the (10-10) Ag1 Br6 K2 Ni1 surface [R-3, No. 148] (6.3 Å thick film) was studied in HSE06 (remark: doubtful: it includes the strain energy of another functional's geometry), where its surface formation energy equals 0.09 J/m2.